Computed values

- (100)-oriented Cu₆Ni surface (C2/m), 8.3 Å film: DFT (LDA) (remark: doubtful: it includes the strain energy of another functional's geometry) surface energy 2.03 J/m²
- Ba2N (R-3m), (11-20) surface, 11.8 Å film: DFT (r2SCAN) surface energy 0.27 J/m²
- (001)-oriented SnCu₂Ag surface (Cmcm), 4.4 Å film: DFT (r2SCAN) surface energy 0.89 J/m²
- Si₃Ge (P4̄m2): DFT (PBE) elastic Debye temperature 524.9 K
- VMoN2 (P-3m1), (10-10) surface, 7.2 Å film: DFT (PBEsol) work function 4.52 eV
- (112̄0)-oriented SiGe surface (P6̄m2), 7.8 Å film, hydrogen-capped: DFT (PBE) ionization potential 4.75 eV
- CoNiSi2 (P21): optB86b-vdW (remark: doubtful: it includes the strain energy of another functional's geometry) energy of formation -0.52 eV per atom
- zirconium ruthenium phosphide (ZrRuP) (P31m), neutral point defect V_P (next to 6 Ru and 3 Zr), 27-atom cell, from the pure elements: DFT (PBE) (remark: doubtful: it includes the strain energy of another functional's geometry) defect formation energy 2.28 eV
- Pd₃Co₂Fe (Cm): EAM (force field) transverse speed of sound in a polycrystal 2.135 km/s, elastic Debye temperature 303.5 K
- TiHfZrSr₃O₉ (Amm2): DFT (LDA) energy of formation -3.67 eV per atom
- (100)-oriented MoZrTe₈ surface (P422), 19.7 Å film: DFT (PBE) mean distance to the nearest neighbour 2.866 Å, distance between the film's outermost nuclei 17.31 Å, shortest distance between two atoms 2.833 Å
- hafnium zirconate (HfZrO₄) (Pmn2₁), neutral point defect Hf_Zr, 24-atom cell, from the pure elements: MACE-MPA-0 (machine-learned potential) defect formation energy -0.70 eV